DFT results

DFT-PBEsol gives the (010) surface of Sc3CoC4 (space group Immm) (8.6 Å film) a surface energy of 2.69 J/m2.
RPBE predicts that diamond-cubic Ge (space group Fd-3m) has a density of states within about 0.4 eV of the Fermi level of 0.046 states/eV per atom and a highest zone-centre vibration of the computed cell of 286.4 cm⁻¹.
PET-OMat-S (machine-learned potential) gives CuAg2TaSe4 (space group P-42m) (remark: doubtful: the cell and its end members may not have kept one structure) an energy of mixing from Cu3TaSe4 and Ag3TaSe4 in the P-43m structure of -6.126 meV/atom.
hybrid DFT (HSE06) gives a neutral Al vacancy (VAl) in In₂AlN₃ (space group Cmc2₁, No. 36) (supercell of 24 atoms) a calculated widest gap near the Fermi level of 0.923 eV, a calculated gap between filled and empty levels of 0.923 eV, a net spin moment of the cell of 3 μB and a largest spin moment on one atom of 0.569 μB.
DFT (LDA) gives Zn₄Se₃S (space group P4̄3m, No. 215) a calculated band gap of 1.31 eV.
DFT (LDA) gives the (010) face of TaNbCN (space group Cm, No. 8) (6.0-Å-thick slab) a density of states within about 0.2 eV of the Fermi level of 0.662 states/eV per atom.
PBEsol+D3(BJ) predicts that a sheet of As2Sb2SeTe5 (space group Pm) (2 layers) (remark: doubtful) has an ionization potential of 4.53 eV.
HSE06@PBE predicts that an atomically thin sheet of BN (space group P6̄m2, No. 187) (2-layer slab) (remark: doubtful) has an ionization potential of 6.68 eV.
DFT (LDA) predicts that NbWSe₂Te₂ (space group P6̄m2, No. 187) (remark: doubtful) has a density of states within about 0.4 eV of the Fermi level of 0.511 states/eV per atom.
PBE+D4 predicts that a substitutional Te impurity at the Sb site (TeSb) (next to 1 Ga and 3 In) in InGaSb₂ (space group Cm, No. 8) (+2% (112̄0) biaxial strain ({110} of the parent cubic lattice), 1 out of 18 replaced) (remark: doubtful: it includes the strain energy of another functional's geometry) has a substitution energy of -0.28 eV.
DFT-PBE gives the (001) face of Hf₂TiN₃ (space group Immm, No. 71) (18.9-Å-thick slab) a mean distance to the nearest neighbour of 2.182 Å, a distance between the film's outermost nuclei of 17.24 Å and a shortest distance between two atoms of 2.049 Å.
rev-vdW-DF2 gives W₃MoS₄Te₃Se (space group Pm, No. 6) a volume of 21.1 Å³/atom.